{"formula": "CoGa0.733Zr0.267", "sg": "Pm-3m", "case": "random alloy", "xc": "DFT (r2SCAN)", "alloy formation energy relative to the end members [meV per atom]": -9.2, "solid-solution interaction parameter W [eV per shared site]": -0.094, "total spin moment per atom [μB per atom]": 0.00, "crystal density [g/cm3]": 8.61, "relative excess volume V^E/V_Vegard [%]": 1.0}
{"formula": "Sn0.119Ge0.881O2", "sg": "P42/mnm, #136", "case": "random substitutional alloy", "xc": "DFT (r2SCAN)", "alloy formation energy relative to the end members [meV per atom]": 20.6, "solid-solution interaction parameter W [eV per shared site]": 0.588, "crystal density [g/cm3]": 6.33, "relative excess volume V^E/V_Vegard [%]": 0.2}
{"formula": "VRhO3", "sg": "R-3c, #167", "case": "random substitutional alloy", "xc": "r2SCAN+U", "alloy formation energy relative to the end members [meV per atom]": 3.3, "solid-solution interaction parameter W [eV per shared site]": 0.033, "crystal density [g/cm3]": 6.48, "relative excess volume V^E/V_Vegard [%]": -0.1}
{"formula": "Hf0.619Pt0.381Se2", "sg": "P-3m1", "case": "random alloy", "xc": "r2SCAN+rVV10", "alloy formation energy relative to the end members [meV per atom]": 59.0, "solid-solution interaction parameter W [eV per shared site]": 0.750, "crystal density [g/cm3]": 7.85, "relative excess volume V^E/V_Vegard [%]": 2.1}